DFT results

HSE06 gives VCr<sub>7</sub> (I4/mmm) (remark: doubtful: it includes the strain energy of another functional's geometry) an enthalpy of formation of 0.9 eV atom⁻¹. r2SCAN gives the (001) surface of WRu12 (Im-3) (3.6 Å film) a N(E) within ~0.2 eV of E<sub>F</sub> of 1.204 states/eV per atom. HSE06 gives the (100) surface of SrRh<sub>2</sub>Ga<sub>2</sub> (P4/nmm) (t<sub>film</sub> = 8.7 Å) an E<sub>vac</sub> − E<sub>F</sub> of 3.6 eV. PBEsol gives a neutral Ti vacancy defect in Ti<sub>2</sub>NbMn<sub>3</sub> (P4/mmm) (24 atoms/cell) a N(E) within ~0.4 eV of E<sub>F</sub> of 1.031 states/eV per atom, a spin polarisation in the vicinity of the Fermi level of -33.22 %, a total magnetization of the cell of 8.097 μ_B and a highest spin magnetic moment among all atomic sites of 1.409 μ_B.